According to optB88-vdW, the (010) surface of IrRhAl4 (C2/m) (7.1 Å film) has an electronic DOS in a window of about ±0.2 eV centered on the Fermi energy of 0.392 states/eV per atom.
According to LDA, a 2D sheet of monoclinic SnTaVS6 (No. 8) (2 layers) has an electronic DOS in a window of about ±0.2 eV centered on the Fermi energy of 0.495 states/eV per atom, a spin polarization near the Fermi level of 47.05 % and a max. atomic spin moment ms of 1.274 μ_B.
At the HSE03 level, the (100) surface of Ta2MoSi2 (P4/mbm) (9.8 Å film) shows an electronic DOS in a window of about ±0.2 eV centered on the Fermi energy of 0.362 states/eV per atom.
According to PBEsol, rhombohedral Hf5N4 (No. 166) has an electronic DOS in a window of about ±0.2 eV centered on the Fermi energy of 0.486 states/eV per atom.